N3Ta4 in I4/mmm, No. 139, C_i diffusion, on the way C takes a site of N and pushes that atom out, at the highest saddle for diffusion within the (001) plane, C next to 5 Ta, host N displaced off the lattice sites / DFT (r2SCAN) / energy ħω of the lower of the two C modes transverse to the diffusion path (frozen lattice): 46 meV / energy ħω of the higher of the two C modes transverse to the diffusion path (frozen lattice): 132 meV
divanadium nitride in P-31m, No. 162, C interstitial, minimum-energy C site, neighbors: 6 V and 1 N, with N dislodged from host lattice sites / DFT (r2SCAN) / smallest ħω of the three localized C modes in a rigid host lattice: 84 meV / C LVM energy (middle of 3 modes, fixed host): 84 meV / highest vibrational mode energy ħω of C (host atoms fixed): 85 meV
rhodium monosilicide in Pnma, No. 62, C_i diffusion, at the highest-energy transition state for diffusion along [100], C coordinated by 3 Rh and 2 Si / DFT (r2SCAN) / energy ħω of the lower of the two C modes transverse to the diffusion path (frozen lattice): 55 meV / energy ħω of the higher of the two C modes transverse to the diffusion path (frozen lattice): 91 meV